First-principles data

Q: What does r²SCAN give for sphalerite (zinc(II) sulfide) ((111)-plane biaxial strain: -1%)?
A: The energy relative to the unstrained cell is 2.144 meV/atom and the mean in-plane stress, positive in tension is -1.666 GPa.

Task: estimate the MACE-MPA-0+D3(BJ) (machine-learned potential) result for WMoS₃Te [Imm2] (-2.25% biaxial strain parallel to (010), zero out-of-plane strain).
Answer: energy relative to the unstrained cell 17.25 meV/atom and mean in-plane stress, positive in tension -6.675 GPa